First-principles data

At the GGA-PBE level, ZrHfSc₄Si₂O₁₄ in Cm, No. 8 shows a formation energy of -3.29 eV/atom.